Calculated properties

We ran r2SCAN+U on Cr2 Gd1 O8 Y1 (I$\bar{4}$m2) and found that its magnetisation is 0.65 T.